DFT results

| Crystal | Space group | Theory | Result |
|---|---|---|---|
| MgCr2O(PO4)2 | Pnma | r²SCAN+U | mean Bader basin volume (Mg) 5.5 Å³; mean Bader basin volume (Cr) 7.9 Å³; mean Bader basin volume (P) 2.7 Å³; mean Bader basin volume (O) 14.1 Å³ |
| Y2ScSb3 | C2/m | r²SCAN+rVV10 | mean Bader basin volume (Y) 16.7 Å³; mean Bader basin volume (Sc) 12.6 Å³; mean Bader basin volume (Sb) 40.9 Å³ |
| ZnGa2Cl6 | C2/c | r²SCAN+rVV10 | mean Bader basin volume (Zn) 12.3 Å³; mean Bader basin volume (Ga) 15.3 Å³; mean Bader basin volume (Cl) 31.4 Å³ |
| HfZr2Au | P4/mmm | r²SCAN | mean Bader basin volume (Hf) 21.8 Å³; mean Bader basin volume (Zr) 19.1 Å³; mean Bader basin volume (Au) 25.1 Å³ |
| TaOBrCl2 | C2/m | r²SCAN+rVV10 | mean Bader basin volume (Ta) 10.6 Å³; mean Bader basin volume (O) 14.4 Å³; mean Bader basin volume (Br) 35.8 Å³; mean Bader basin volume (Cl) 29.0 Å³ |
| C4H8N6 | P21/c | r²SCAN+rVV10 | mean Bader basin volume (C) 8.3 Å³; mean Bader basin volume (H) 5.5 Å³; mean Bader basin volume (N) 13.3 Å³ |
| BaPtSi2 | Pmmn | r²SCAN | mean Bader basin volume (Ba) 27.8 Å³; mean Bader basin volume (Pt) 26.9 Å³; mean Bader basin volume (Si) 17.8 Å³ |
| C8H9N3O3 | P21 | r²SCAN+rVV10 | mean Bader basin volume (C) 9.6 Å³; mean Bader basin volume (H) 5.1 Å³; mean Bader basin volume (O) 16.4 Å³; mean Bader basin volume (N) 11.6 Å³ |